crystal	symmetry	case	functional	remark	result
Ni2Al3	P-3m1	Hf migration by the vacancy mechanism, on Al's site, paired with a vacancy of Al	optB86b-vdW on r2SCAN geometries	the same calculation in r2SCAN missed its lab check; an upper bound	Q at fixed vacancy concentration 0.44 eV
(0001)-oriented hexagonal La2O3 with a hydroxylated surface carrying 10.0 OH sites per nm²	-	surface O atom (bonded to 2 La, and to Hf of the adsorbate; 0.2 Å below the adsorbate-free surface's top heavy atom) beside the adsorbed product of the step O-Hf(NMe2)3* + H2O → O-Hf(NMe2)2(OH)* + HNMe2 (earlier: Hf(NMe2)4 binds at O-H and loses NMe2 as HNMe2), areal coverage of 0.83 per square nanometer	r2SCAN ΔSCF on r2SCAN+rVV10 geometries	its lab check passed, but had no case like this; one of several forms of this termination; the surface is metastable, as it has a lower form; the substrate's O line converged slowly; the product may have lower forms; a little less sure, as it converged slowly	binding energy offset of the oxygen 1s photoemission peak from the substrate's own peak 0.33 eV; core-hole screening contribution to the O 1s BE shift relative to the substrate signal 0.33 eV
an O vacancy holding one H in amorphous In-Nb oxide (In:Nb = 5:1)	-	charge +1, with H bonded to In at 1.98 Å, In at 2.11 Å, In at 2.16 Å, and 2.47 Å from the nearest O	r2SCAN meta-GGA	a learned potential made the glass; this method's wavenumbers just missed their lab check	wavenumber of the stiffest harmonic H mode 1188 cm⁻¹; Bader charge of the hydrogen atom -0.47 e
m-HfO2	-	Cu_{i}-Sc_{Hf} complex, charge +1, spin 1/2, about C1 symmetry, nucleus: O with 1 Cu at 1.91 Å and 3 Hf at 2.13 to 2.20 Å, 1.91 Å from the atom with the most spin	HSE06 hybrid DFT	-	¹⁷O A-tensor eigenvalue of smallest magnitude -15.8 MHz; ¹⁷O HFC principal value Aii (second largest in magnitude) -16.0 MHz; ¹⁷O principal hyperfine coupling constant (largest in magnitude) -63.2 MHz; core contribution to the ¹⁷O Fermi contact term 12.5 MHz
W(NtBu)2(NMe2)2 adsorbed on hydroxylated bixbyite In2O3(111), with 3.4 bridging OH per nm²	-	non-dissociative adsorption, θ = 0.56 nm⁻²	r2SCAN+rVV10	a bond of the surface opens	deformation energy of the substrate 1.65 eV; E_def(adsorbate) 1.77 eV; interaction energy of adsorbate and substrate frozen in their adsorbed geometries -5.35 eV; nonlocal dispersion contribution to the adsorption energy -1.18 eV
NiSi2	Fm-3m	Ca on Si's site, rich limits set by the pure elements or spontaneous vacancies, ignoring other compounds	optB86b-vdW on r2SCAN geometries	not checked against measurements	Ca impurity formation energy in the Ni-rich limit, referenced to bulk Ca 0.42 eV; Ca impurity formation energy in the Si-rich limit, referenced to bulk Ca 0.91 eV
the reaction Mo(PF3)6* → Mo(PF3)5* + PF3* on Si-terminated tetragonal MoSi2(112) precovered with 1.8 PF3 per nm²	-	1.65 nm² cell	harmonic transition-state theory on r2SCAN+rVV10//rev-vdW-DF2	the same calculation in rev-vdW-DF2 missed its lab check on clean surfaces' barriers; the layer rearranges into a lower form than its reference; counts from the reactant's rearranged layer; may be too fast, as any rise to the separated fragments isn't counted	log10 of the forward rate coefficient in s⁻¹ at 200 °C -0.7; log10 of the forward rate coefficient in s⁻¹ at 300 °C 1.7; log10 of the forward rate coefficient in s⁻¹ at 400 °C 3.4
amorphous Ga-Zn-O with Ga:Zn = 1:1	-	O atom (bonded to 2 Ga and 1 Zn at 1.81 to 1.89 Å), quenched sample no. 8, free of defects	HSE06 on r2SCAN geometries	such values missed their lab check; a learned potential made the glass	¹⁷O C_Q 5.63 MHz
polar orthorhombic (Pca21) HfO2 with Sc on 6.25% of the cation sites and compensating vacancies on 1.56% of the O sites	-	(001) film at +2% biaxial strain, one quasi-random Hf30Sc2O63 cell, uniform polarization reversal through the tetragonal structure	r2SCAN meta-GGA	not checked against measurements; the tetragonal structure is no minimum here, so the path may pass by others	energy of the switched state relative to the initial state, with the dopant sites unchanged 6.4 meV per formula unit; Psp (half the switching charge along c) 41.1 μC/cm2
tetragonal SrTiO3	I4/mcm	Cu_{Ti}, overall spin moment 1 μB when the defect charge is 0, 2 μB when it is -1, metastable arrangement when it is 0	HSE06 hybrid DFT	may be a broken-symmetry spin state; depends on the cell's size; may include a distortion of the host itself	configuration coordinate displacement ΔQ for the 0/-1 transition 2.64 amu^½ Å; largest shift in atomic position between the relaxed 0 and -1 charge states 0.17 Å
α-cristobalite SiO2(101) surface with 4.9 single silanol groups per nm²	-	band of the Si-O stretch of OH bonded to Si (mixed with the motion of the slab's own bonds; one mode per cell) at the reacting site before the step O-HfBr3* + H2S → O-HfBr2(SH)* + HBr (earlier: HfBr4 binds at O-H and loses Br as HBr), slab model with a cell area of 1.6 nm²	HSE06-D3(BJ)	-	bond length averaged over the stretching bonds 1.615 Å
β-Si3N4(0001) carrying 6.0 nm⁻² F and 6.0 nm⁻² NH	-	one impact of a neutral 25 eV Ar atom, impinging along the normal, aimed 0.1 Å from the highest Si, with the line 0.93 Å from an F atom 1.1 Å over the top and 0.10 Å from an Si atom 0.1 Å under the top, surface at 0 K, depths below the host's highest atom (above it negative)	r2SCAN molecular dynamics	one trajectory, not a mean	ΔE_pot at 174.8 fs 8.49 eV; ΔE_pot at 255.8 fs 4.70 eV
gas-phase proton-transfer reaction TaBr4F + HF → TaBr3F2 + HBr	-	-	CCSD(T)//ωB97X-D3(BJ)	the same calculation in ωB97M-V missed its lab check on activation energies; its basis overbinds saddles with such heavy atoms, so the barrier is probably too low	activation enthalpy ΔH‡ at 298 K for the singlet pathway from isolated reactants -2.7 kJ/mol
short-circuited W(110)/Hf0.5Zr0.5O2(001)/W(110) capacitor with a polar Pca2_1 film	-	8 cation planes thick, ordered alloy, bcc W strained to fit the film, abrupt single-domain model, polarization counted from cubic fluorite, with 1/2 O removed and 1/2 F added for each outermost cation at its top interface, polarized toward the top interface	PBEsol on r2SCAN+rVV10 geometries	not checked against measurements	electron barrier shift ΔΦe at the upper interface (nonstoichiometric minus stoichiometric) -0.12 eV
H2O* + O* → 2 OH* on Ir(211) with 9.1 O/nm² precoverage	-	periodic surface cell of 1.09 square nanometres	r2SCAN+rVV10//rev-vdW-DF2	the same calculation in rev-vdW-DF2 missed its lab check on clean surfaces' barriers; the layer rearranges into a higher form than its reference, and a lower one may exist; the layer has a lower arrangement that the search missed; the search may have missed a lower arrangement of the layer	ETS − EIS, with the reactants adsorbed separately as the initial state 0.23 eV; reverse activation energy relative to the separately adsorbed products 0.24 eV
an extra Pt atom in amorphous Al2O3	-	charge +1, mean over cells' lowest sites	r2SCAN meta-GGA	a learned potential made the glass	QB(Pt) 0.28 e; N↑ − N↓ 1 μ_B
polar orthorhombic (Pca21) HfO2 with Ti on 12.5% of the cation sites	-	clamped to the polar phase's (111) plane at -2% biaxial strain, in its own lowest orientation, one quasi-random Hf28Ti4O64 cell	r2SCAN+rVV10	-	ECN(Ti) 6.4; average bond length of Ti 2.019 Å; ECN(Hf) 6.8; average bond length of Hf 2.113 Å; ECN(O) 3.4; average bond length of O 2.097 Å
Mo2N	I41/amd	interstitial palladium (Pd_{i}) diffusion	r2SCAN meta-GGA	not checked against measurements; the host's order may not be its lowest; the perfect host can distort, which makes this less sure; the ideal crystal is unstable in this method; a lower, disordered structure isn't counted	Em in the (001) plane 2.02 eV; migration barrier in all three dimensions 2.21 eV; dissolution energy of Pd at the rate-limiting saddle point (reference: bulk palladium) 6.15 eV
amorphous In-Ga-Zn oxide (In:Ga:Zn = 1:3:6)	-	H atom (of a hydroxyl; nearest O at 1.005 and 1.66 Å; its O has Zn at 2.05 Å (which has 4 O), Zn at 2.06 Å (4 O), Zn at 2.09 Å (4 O)) at interstitial H (charge +1; as a hydroxyl; nearest metals Zn at 2.3 Å, Zn at 2.4 Å, Zn at 2.8 Å, Zn at 2.9 Å and In at 2.9 Å)	r2SCAN meta-GGA	such values missed their lab check, which had only other elements; a learned potential made the glass	nuclear quadrupole coupling constant C_Q of ²H 0.185 MHz; EFG tensor asymmetry 0.10
P on Si's site with added H near the interface of HfO2/SiO2 on Si(001)	-	2.1 Å into the Si from interface 1, the upper (001) face of Si against SiO2	r2SCAN meta-GGA	one site in one model; this method missed its lab check	Si–H bond length in charge state 0 1.482 Å; harmonic Si-H stretch wavenumber, charge state 0 2226 cm⁻¹; Si-H stretch wavenumber with anharmonic correction, charge 0 2162 cm⁻¹; harmonic Si-D stretch wavenumber at charge state 0 1601 cm⁻¹; Si-D local vibrational mode (LVM) frequency with anharmonic correction, charge state 0 1568 cm⁻¹
Co(acac)3 adsorbed on Co/Si-terminated CoSi(100) precovered with 10.2 H per nm²	-	1.56 nm² cell, acac: acetylacetonate	RPBE//rev-vdW-DF2	the same calculation in rev-vdW-DF2 missed its lab check on clean surfaces	energy of adsorption (negative = exothermic) 0.40 eV
borophosphosilicate glass with three B and two P to 14 Si (modelled as Si28B6P4O75)	-	reaction Si-O + CH3OH → Si-OCH3 + H-O of one molecule with one Si-O bond, at one 1.63 Å bond picked for a low transition state, with the attacked Si bonded to 4 O, and the leaving O to 1 P and 1 Si at an angle of 151° to the bond, before the molecule comes	r2SCAN+rVV10	the glass is a bond-switching model	Bader charge on the attacked Si atom 3.27 e; Bader charge on the leaving O atom -1.60 e
amorphous In-Ga-O with In:Ga = 2:1	-	Ga atom (bonded to 4 O; to 5 O without the defect; 3.04 Å from the defect) at interstitial H (charge +1; as a hydroxyl; nearest metals In at 2.3 Å, In at 2.6 Å, In at 2.7 Å, In at 2.7 Å and Ga at 3.0 Å)	LAK on r2SCAN geometries	such values missed their lab check; a learned potential made the glass	gallium-71 quadrupolar coupling C_Q 19.5 MHz
AlN	-	N_{i}, total magnetic moment 1 μB for q = +2 and 2 μB for q = +1	HSE06 hybrid DFT	such barriers missed their lab check, and real ones can be far lower	classical thermal barrier for hole capture from the 1D configuration-coordinate model, starting charge state +1 0.08 eV; Marcus-theory energy barrier to hole capture, initial charge +1 0.11 eV